{"formula": "GeSiN2O", "sg": "Cm", "xc": "GGA-PBEsol", "shortest bond length from N to its first coordination sphere [Å]": 1.724, "distance from nitrogen to the furthest atom in its first coordination sphere [Å]": 1.847}
{"formula": "ordered Sc0.75In0.25N", "sg": "C2/m", "xc": "GGA-PBE", "shortest bond length from N to its first coordination sphere [Å]": 2.202, "distance from nitrogen to the furthest atom in its first coordination sphere [Å]": 2.348}
{"formula": "Al4GaInN6", "sg": "Cm", "xc": "GGA-PBEsol", "shortest bond length from N to its first coordination sphere [Å]": 1.865, "distance from nitrogen to the furthest atom in its first coordination sphere [Å]": 2.113}
{"formula": "Al4Ga4N7As", "sg": "Pm", "xc": "GGA-PBE", "shortest bond length from N to its first coordination sphere [Å]": 1.865, "distance from nitrogen to the furthest atom in its first coordination sphere [Å]": 2.030}
{"formula": "ordered YSc0.75In0.25N2", "sg": "P2/m", "xc": "GGA-PBEsol", "shortest bond length from N to its first coordination sphere [Å]": 2.268, "distance from nitrogen to the furthest atom in its first coordination sphere [Å]": 2.422}
{"formula": "InSc6YN8", "sg": "C2/m", "xc": "GGA-PBE", "shortest bond length from N to its first coordination sphere [Å]": 2.214, "distance from nitrogen to the furthest atom in its first coordination sphere [Å]": 2.401}
{"formula": "ordered In0.5Ga0.25Al0.25N", "sg": "Cm", "xc": "GGA-PBEsol", "shortest bond length from N to its first coordination sphere [Å]": 1.872, "distance from nitrogen to the furthest atom in its first coordination sphere [Å]": 2.178}
{"formula": "ScYN2", "sg": "C2/m", "xc": "GGA-PBEsol", "shortest bond length from N to its first coordination sphere [Å]": 2.247, "distance from nitrogen to the furthest atom in its first coordination sphere [Å]": 2.425}
{"formula": "V6CN5", "sg": "P2/m", "xc": "r²SCAN", "shortest bond length from N to its first coordination sphere [Å]": 2.047, "distance from nitrogen to the furthest atom in its first coordination sphere [Å]": 2.114}
{"formula": "ZrTiN2O", "sg": "Cm", "xc": "GGA-PBEsol", "shortest bond length from N to its first coordination sphere [Å]": 1.931, "distance from nitrogen to the furthest atom in its first coordination sphere [Å]": 2.311}
{"formula": "ordered SnGe1.5Si0.5N4", "sg": "Cm", "xc": "GGA-PBEsol", "shortest bond length from N to its first coordination sphere [Å]": 1.893, "distance from nitrogen to the furthest atom in its first coordination sphere [Å]": 2.134}
{"formula": "Ti5ZrN6", "sg": "C2/m", "xc": "GGA-PBEsol", "shortest bond length from N to its first coordination sphere [Å]": 2.066, "distance from nitrogen to the furthest atom in its first coordination sphere [Å]": 2.194}
{"formula": "ZnGeN2", "sg": "R3m", "xc": "GGA-PBEsol", "remark": "doubtful", "shortest bond length from N to its first coordination sphere [Å]": 1.780}
{"formula": "ZrSi2N4", "sg": "R3m", "case": "+3.6% biaxial strain in the (0001) plane, other dimensions held", "xc": "GGA-PBEsol", "remark": "doubtful", "shortest bond length from N to its first coordination sphere [Å]": 1.719}
{"formula": "ScInAl2N4", "sg": "Pm", "xc": "GGA-PBE", "shortest bond length from N to its first coordination sphere [Å]": 1.889, "distance from nitrogen to the furthest atom in its first coordination sphere [Å]": 2.196}
{"formula": "GaAlNSb", "sg": "Pc", "xc": "GGA-PBE", "shortest bond length from N to its first coordination sphere [Å]": 1.904, "distance from nitrogen to the furthest atom in its first coordination sphere [Å]": 2.172}